First-principles data

compound & symmetry & system & method & result & lab value \\
\hline
HgSe & P43 & - & r2SCAN meta-GGA & E_f -0.18 eV per atom & HgSe (F-43m): formation enthalpy = -43.3 kJ/mol, or -0.224 eV/atom \\
LuSBr & Pmmn, No. 59 & gap: HSE06, wavelength: 589, thickness: 500 & an independent-particle absorption spectrum (r²SCAN+D4, shifted to HSE06's gap) & Abbe number 19.9 & - \\
FeAlF6 & R-3 & - & r2SCAN meta-GGA & magnetic moment per atom 0.00 μB per atom & - \\
CuFeInO4 & Cm, No. 8 & - & r²SCAN+U & density ρ 6.04 g/cc; decomposition energy (negative if stable) 86 meV atom⁻¹ & - \\
TlV2F6 & C2/m & - & r²SCAN+U & magnetic moment per atom 0.56 μB per atom & - \\
CoRuO4 & I41md & - & r²SCAN+U & largest local moment 1.03 μB; μ_0M 0.06 T; spin polarization ratio at the Fermi energy (absolute value) 33 %; energy by which FM order is favored over the best competing order -14.8 meV per magnetic atom & - \\
Ba3Dy2O6 & R-3c, No. 167 & - & HSE06 hybrid DFT & volume 17.9 A^3/atom & - \\
Ba2Hf2Se5S & P2_1/m, No. 11 & - & r²SCAN+rVV10 & volume 26.7 A^3/atom & - \\